Computed values

Task: estimate the LDA result for Ti3InN2 (P63/mmc) (remark: doubtful: it includes the strain energy of another functional's geometry).
Answer: formation energy -1.7 eV per atom

Task: estimate the HSE06 result for MoTiZn4 (P4/mmm, No. 123).
Answer: formation energy 0.0 eV per atom

Task: estimate the HSE06+D3(BJ) result for Sr2KTl3O4 (Cm).
Answer: formation energy -1.6 eV per atom

Q: What does HSE06 give for LaSi6Y2 (P6/mmm, No. 191) (remark: doubtful: it includes the strain energy of another functional's geometry)?
A: The formation energy is -0.6 eV per atom.